Simulation summary

When an oxygen vacancy complexed with an oxygen vacancy in sinoite (N2OSi2) (charge +2, atom: N with 3 Si at 1.65 to 1.77 Å, 2.7 Å from the defect) is calculated with PBEsol ΔSCF on r2SCAN geometries (remark: such values missed their lab check), the N 1s core-level shift relative to the perfect crystal is 1.95 eV.
When an N atom (bonded to 2 C and Zr) of intact adsorbed Zr(NMe2)4 on pristine molybdenum (110) substrate (coverage 0.89 per nm²) is calculated with RPBE ΔSCF on r2SCAN+rVV10 geometries (remark: not checked against measurements; the hole is probably overscreened in this small cell; a charge-transfer final state, so the main line may lie higher), the shift in nitrogen 1s binding energy from that of nitrogen bonded to 2 C and Zr in gaseous tetrakis(dimethylamino)zirconium, after addition of the adsorbate-free surface's work function is -0.16 eV.
When hafnium at the silicon position in beta-N4Si3 in P6_3/m, no. 176 (charge 0, atom: N with 2 Si at 1.71 Å and 1 Hf at 2.00 Å, 2.0 Å from the defect) is calculated with PBEsol ΔSCF on r2SCAN geometries (remark: such values missed their lab check), the N 1s XPS chemical shift vs. the equivalent site in the defect-free crystal is -0.53 eV and the N 1s binding energy minus its site-averaged value in the defect-free lattice is -0.43 eV.
We ran PBEsol ΔSCF on r2SCAN geometries on niobium at the tin position complexed with nitrogen at the oxygen position in rutile O2Sn (charge 0, atom: N with 1 Nb at 1.86 Å and 2 Sn at 2.08 to 2.11 Å, part of the defect) (remark: such values missed their lab check) and found that its N 1s core-level binding energy shift relative to substitutional N on the O site in charge state -1 is 0.99 eV.
We ran HSE06 ΔSCF on r2SCAN+rVV10 geometries on an N atom (bonded to 2 C and Zr, and to Ga of the surface) of intact adsorbed ZrCp(NMe2)3 on clean amorphous InGaZnO4 (coverage 0.86 per nm²) (remark: not checked against measurements; one small patch, and a learned potential made the glass; at best metastable, as a reacted form is lower) and found that its XPS chemical shift of N 1s relative to nitrogen bonded to 2 C and Zr in gaseous cyclopentadienyl tris(dimethylamino)zirconium is 1.22 eV.
We ran PBEsol ΔSCF on r2SCAN+rVV10 geometries on an N atom (bonded to 2 C and Si, and to Al of the surface) of intact adsorbed SiMe3(NMe2) on amorphous Al2O3 with 7.2 OH per nm² (coverage 0.90 per nm²) (remark: not checked against measurements; one small patch, and a learned potential made the glass; the surface is metastable, as it has a lower form) and found that its binding-energy offset of the N 1s XPS peak from that of N bonded to 2 C and one Si in gas-phase N-(trimethylsilyl)dimethylamine is 1.08 eV.
We ran PBEsol ΔSCF on r2SCAN+rVV10 geometries on an N atom (bonded to 2 H and C, and to Co of the surface) of intact adsorbed aniline on bare Co(0001) (coverage 1.19 per nm²) (remark: not checked against measurements) and found that its core-level N 1s binding-energy shift (relative to N bonded to 2 H and C in gaseous aniline, after adding the adsorbate-free surface's work function) is 0.18 eV.
We ran r2SCAN ΔSCF on r2SCAN+rVV10 geometries on an N atom (bonded to 2 N) of intact adsorbed benzotriazole on unpassivated silicon (100) in the p(2×2) tilted-dimer structure (coverage 0.85 per nm²) (remark: not checked against measurements; less sure, as electrons probably drifted into a level that the hole pulls down) and found that its core-level N 1s binding-energy shift (relative to N bonded to 2 N in gaseous benzotriazole) is -0.69 eV and its final-state (screening) part of the N 1s shift (relative to N bonded to 2 N in gaseous benzotriazole) is -2.56 eV.
When an N atom (bonded to 2 C and Si, and to Hf of the surface) of intact adsorbed SiMe3(NMe2) on fluorinated (-111) surface of monoclinic HfO2 with 18.3 F atoms per nm² (coverage 0.76 per nm²) is calculated with r2SCAN ΔSCF on r2SCAN+rVV10 geometries (remark: not checked against measurements; the surface is metastable, as it has a lower form; a bond of the surface opens), the binding-energy offset of the N 1s XPS peak from that of N bonded to 2 C and one Si in gas-phase N-(trimethylsilyl)dimethylamine is 2.89 eV, the ΔBE_initial(N 1s) vs. N bonded to 2 C and Si in SiMe3(NMe2)(g) is 4.15 eV and the electronic relaxation component of the N 1s core-electron binding energy (CEBE) shift from N coordinated by 2 C and one Si in gas-phase N,N-dimethyltrimethylsilylamine is -1.26 eV.
When an N atom (in H6NSi2; bonded to 2 Si, and to Si of the surface) of reacted trisilylamine (split into H6NSi2 (on Si) and SiH3 (on O)) on dehydrated a-SiO2 surface carrying free OH groups (1.4 per nm²) alongside strained, exposed Si atoms (coverage 0.69 per nm²) is calculated with r2SCAN ΔSCF on r2SCAN+rVV10 geometries (remark: not checked against measurements; one small patch, and a learned potential made the glass; the surface is metastable, as it has a lower form; other products may be lower), the N 1s chemical shift referenced to the nitrogen atom bonded to 3 Si in the free SiH3(NSi2H6) molecule is -0.29 eV, the N 1s initial-state shift vs. N bound to 3 Si in SiH3(NSi2H6)(g) is 0.43 eV and the screening contribution to the N 1s binding energy shift with respect to N bound to 3 Si atoms in gaseous SiH3(NSi2H6) is -0.72 eV.
We ran PBEsol ΔSCF on HSE06 geometries on an N atom (bonded to 2 Si at 1.63 Å with an angle of 116°; 0.0 Å from the defect's centre; 3.8 Å into the amorphous Si4O5N2 from the interface) at an N dangling bond (backed by two Si) (charge -1; 3.8 Å into the amorphous Si4O5N2 from the interface) in a stack of Si4O5N2 on (001) silicon (remark: atoms' shifts narrowly missed their lab check; one small model of the interface) and found that its change in the same atom's N 1s binding energy on introducing the defect is -3.26 eV, its N 1s core-level shift in the initial-state approximation, with respect to the same atom in the absence of the defect is -2.67 eV and its core-hole screening contribution to the N 1s shift with respect to the same atom in the absence of the defect is -0.59 eV.
We ran r2SCAN ΔSCF on r2SCAN+rVV10 geometries on an N atom (in C2H7N, which has no bond to the surface; bonded to H and 2 C) of reacted Sn(NMe2)4 (split into C6H20N3Sn (with H2 from the slab, with no bond to the surface) and C2H7N (with H from the slab, with no bond to the surface)) on fully oxygen-covered TiN(111), with the O adatoms extending the N sublattice and a third of them carrying H (coverage 1.08 per nm²) (remark: not checked against measurements; an idealized termination; other products may be lower; the hole is probably overscreened in this small cell) and found that its vacuum-referenced N 1s binding-energy shift (using the adsorbate-free surface work function) relative to N bonded to 2 C and Sn in gaseous Sn(NMe2)4 is -0.29 eV and its final-state (screening) part of the N 1s shift (relative to N bonded to 2 C and Sn in gaseous Sn(NMe2)4, after adding the adsorbate-free surface's work function) is -0.51 eV.
We ran r2SCAN ΔSCF on r2SCAN+rVV10 geometries on an N atom (bonded to 2 C and Ta; one of 2 alike) of intact adsorbed Ta(NMe2)5 on pristine ruthenium (0001) substrate (coverage 0.99 per nm²) (remark: not checked against measurements; at best metastable, as a reacted form is lower; the hole is probably overscreened in this small cell; a charge-transfer final state, so the main line may lie higher) and found that its core-level N 1s binding-energy shift (relative to N bonded to 2 C and Ta in gaseous Ta(NMe2)5, 1.44, 1.45 and 2.03 Å from its heavy neighbours, after adding the adsorbate-free surface's work function) is 0.09 eV and its final-state (screening) part of the N 1s shift (relative to N bonded to 2 C and Ta in gaseous Ta(NMe2)5, 1.44, 1.45 and 2.03 Å from its heavy neighbours, after adding the adsorbate-free surface's work function) is -1.76 eV.
When an N atom (bonded to 2 Si at 1.74 to 1.76 Å and 1 Ga at 1.90 Å; 3.0 Å from the defect's centre; 1.1 Å into the amorphous Si3N4 from the interface at the Ga face (0001) of GaN) at an N vacancy (charge +1; 1.4 Å into the GaN from the interface at the Ga face (0001) of GaN) in a stack of Si3N4 on the polar faces of GaN is calculated with PBEsol ΔSCF on HSE06 geometries (remark: atoms' shifts narrowly missed their lab check; one small model of the interface), the change in the same atom's N 1s binding energy on introducing the defect is 0.41 eV, the N 1s core-level shift in the initial-state approximation, with respect to the same atom in the absence of the defect is 0.57 eV and the core-hole screening contribution to the N 1s shift with respect to the same atom in the absence of the defect is -0.16 eV.
We ran RPBE ΔSCF on r2SCAN+rVV10 geometries on an N atom (bonded to 2 H, and to 2 Rh of the surface) of intact adsorbed NH2 on pristine rhodium (111) substrate (coverage 1.01 per nm²) (remark: not checked against measurements) and found that its shift in N 1s core ionisation energy (binding energy plus adsorbate-free surface work function) relative to nitrogen attached to 3 H in NH3 gas is -2.42 eV.
We ran HSE06 ΔSCF on an N atom (bonded to 1 Si at 1.88 Å, 1 Al at 1.89 Å and 2 Ga at 1.98 to 2.04 Å; 5.2 Å from the defect's centre; 0.7 Å into the Al0.25Ga0.75N from the interface at the N face (000-1) of Al0.25Ga0.75N) at an N vacancy (charge -1; 1.8 Å into the amorphous Si3N4 from the interface at the N face (000-1) of Al0.25Ga0.75N) in a stack of Al0.25Ga0.75N capped with Si3N4 on its polar surfaces (remark: atoms' shifts narrowly missed their lab check; one small model of the interface) and found that its N 1s CLS vs. the mean BE in the defect-free Al0.25Ga0.75N interior is 0.51 eV.
When an N atom (in N2; bonded to N, and to Ti of the surface) of reacted N2O (split into N2 (on Ti) and O (on Si and Ti)) on TiSi2(001) (Strukturbericht C54, clean surface) (coverage 0.64 per nm²) is calculated with RPBE ΔSCF on r2SCAN+rVV10 geometries (remark: not checked against measurements; the thin slab distorts; the surface is metastable, as it has a lower form; other products may be lower), the core-level N 1s binding-energy shift (relative to N bonded to N and O in gaseous N2O, after adding the adsorbate-free surface's work function) is -8.74 eV.
We ran r2SCAN ΔSCF on As on N's site next to a vacancy of N in wurtzite GaN in P63mc (charge +3, atom: N with 4 Ga at 1.88 to 2.05 Å, 3.2 Å from the defect) (remark: such values missed their lab check) and found that its N 1s core-level shift relative to the perfect crystal is 1.33 eV, its N 1s BE shift due to initial-state effects, relative to the perfect lattice is 1.50 eV and its core-hole screening component of the nitrogen 1s XPS chemical shift vs. the defect-free crystal is -0.17 eV.
We ran RPBE ΔSCF on r2SCAN+rVV10 geometries on an N atom (bonded to 2 Ni and 3 Al of the surface) of adsorbed atomic N on bare (110) face of NiAl (coverage 1.08 per nm²) (remark: not checked against measurements; a bond of the surface opens) and found that its shift in N 1s core ionisation energy (binding energy plus adsorbate-free surface work function) relative to nitrogen attached to 3 H in NH3 gas is -4.16 eV.
We ran PBEsol ΔSCF on HSE06 geometries on an N atom (bonded to 3 Si at 1.75 to 1.83 Å; 5.5 Å into the amorphous Si3N4 from the interface) in a stack of Si3N4 on (111) silicon (remark: atoms' shifts narrowly missed their lab check; one small model of the interface) and found that its ΔBE(N 1s) vs. the amorphous Si3N4 interior mean is 0.38 eV, its initial-state component of the nitrogen 1s chemical shift from the mean peak position inside the amorphous Si3N4 is 0.59 eV and its final-state term of ΔE_B(N 1s) relative to the mean line inside the a-Si3N4 is -0.21 eV.
When an N atom (bonded to N, and to Ru of the surface) of intact adsorbed N2 on bare (110) face of RuAl (coverage 1.00 per nm²) is calculated with r2SCAN ΔSCF on r2SCAN+rVV10 geometries (remark: not checked against measurements), the N 1s core-level shift vs. N-bonded N in gaseous N2 (adsorbate-free surface work function added to the binding energy) is -4.83 eV, the N 1s XPS shift, initial-state part (ref. N bonded to N in N2 gas, Φ of adsorbate-free surface added) is 0.58 eV and the final-state contribution ΔE_final to the N 1s BE shift from N bonded to a neighboring N in gaseous N2 (vacuum-referenced by adding the adsorbate-free surface's work function) is -5.41 eV.
When an N atom (bonded to 1 Al at 1.91 Å and 3 Ga at 1.95 to 2.11 Å; 3.1 Å from the defect's centre; 6.2 Å into the Al0.25Ga0.75N from the interface at the N face (000-1) of Al0.25Ga0.75N) at an N vacancy (charge -1; 6.1 Å into the Al0.25Ga0.75N from the interface at the N face (000-1) of Al0.25Ga0.75N) in a stack of Al2O3 on Al0.25Ga0.75N(0001) is calculated with HSE06 ΔSCF (remark: atoms' shifts narrowly missed their lab check; one small model of the interface; the glass has partly ordered), the N 1s CLS vs. the mean BE in the defect-free Al0.25Ga0.75N interior is -0.45 eV.
When an N atom (in C9H24HfN3; bonded to 2 C and Hf) of the adsorbed product of the step O-H* + Hf(NEtMe)4 → O-Hf(NEtMe)3* + HNEtMe on hydroxylated bixbyite In2O3(111), with 3.4 bridging OH per nm² (coverage 0.56 per nm²) is calculated with r2SCAN ΔSCF on r2SCAN+rVV10 geometries (remark: not checked against measurements; the product may have lower forms), the N 1s CLS (reference: N bound to 2 C and 1 Hf in gas-phase TEMAHf) is -1.46 eV, the initial-state N 1s binding energy shift with respect to N bound to 2 C and Hf in gaseous TEMAH is -0.70 eV and the final-state contribution to the N 1s core-level shift relative to N bonded to 2 C and Hf in gas-phase Hf(NEtMe)4 is -0.76 eV.
We ran PBEsol ΔSCF on r2SCAN+rVV10 geometries on an N atom (bonded to 2 Si and 2 Ni of the surface) of reacted NF3 (split into N (on Ni and Si) and 3 × F (on Si)) on pristine (010) facet of Pnma NiSi (smallest lattice constant b) (coverage 0.89 per nm²) (remark: not checked against measurements; the thin slab distorts; the surface is metastable, as it has a lower form; other products may be lower) and found that its shift in N 1s core ionisation energy (binding energy plus adsorbate-free surface work function) relative to nitrogen attached to 3 F in NF3 gas is -12.32 eV.